Q: What does PBEsol on HSE06 geometries give for an N vacancy (charge +1; 0.8 Å into the Al0.25Ga0.75N from the interface at the N face (000-1) of Al0.25Ga0.75N; nearest its centre are Si at 1.7 Å, Ga at 1.9 Å and Ga at 2.0 Å) in a stack of Si3N4 on the polar planes of Al0.25Ga0.75N (remark: atoms' shifts narrowly missed their lab check; one small model of the interface)?
A: The initial-state shift in the 1s binding energy of one nitrogen atom caused by the defect centered 3.0 Å away is 0.34 eV, the mean initial-state N 1s core-electron binding energy shift (ΔCEBE) induced by the defect on 2 atoms lying 3.1 Å from its centre is 0.58 eV, the initial-state shift in the 2p binding energy of one gallium atom caused by the defect centered 3.1 Å away is 0.43 eV, the initial-state N 1s binding-energy shift caused by the defect, mean over 2 atoms 3.2 Å from the defect's centre, the 3rd highest in value of 3 sorts there is 0.43 eV, the defect-induced initial-state N 1s core-level shift averaged over 2 atoms at 3.2 Å from the defect centre, 2nd highest of the 3 groups at that distance is 0.58 eV and the initial-state N 1s core-level shift (CLS) in binding energy due to the defect for a single atom at 3.2 Å from its centre (highest in value of 3 inequivalent sites there) is 0.68 eV.